Calculated properties

compound & symmetry & system & method & remark & substitution energy [eV] \\
\hline
rhombohedral YCuF$_6$ & R$\bar{3}$ & Ag substituting for Cu, 1/4 substitution & r²SCAN+rVV10 & doubtful: it includes the strain energy of another functional's geometry & 2.5 \\